DFT results

With rev-vdW-DF2, we obtain for solid-phase Ti(C₁₂H₂₃P)₂Cl₄ (with C₁₂H₂₃P given by the SMILES C₁CCC(PC₂CCCCC₂)CC₁) (molecular crystal, space group P21/c, 2 formula units per primitive cell) a mean r(Ti–Cl) of 2.301 angstrom, a mean r(Ti–P) of 2.641 angstrom, a closest intermolecular H···H contact of 2.09 angstrom, a smallest intermolecular Cl–H separation of 2.81 angstrom and a smallest intermolecular C–H separation of 2.85 angstrom.
With rev-vdW-DF2, we obtain for solid Ti(dme)Cl4 (molecular crystal, space group I-42d, 4 formula units per primitive cell) a mean r(Ti–Cl) of 2.274 angstrom, a mean r(Ti–O) of 2.195 angstrom, a smallest intermolecular Cl–H separation of 2.73 angstrom, a closest intermolecular Cl···Cl contact of 3.46 angstrom and a smallest intermolecular Cl–C separation of 3.55 angstrom.